| formula | space group | method | absorption cross section per unit volume of a small sphere in water from 400 to 700 nm [μm²/μm³] | absorption cross section per unit volume of a small sphere in water from 700 to 1350 nm [μm²/μm³] |
|---|---|---|---|---|
| Co2 Pd1 Pt3 | P4/mmm | r²SCAN | 12 | 3.0 |
| Fe1 Hf1 Mn1 Ti1 | F-43m | r²SCAN | 16 | 8.4 |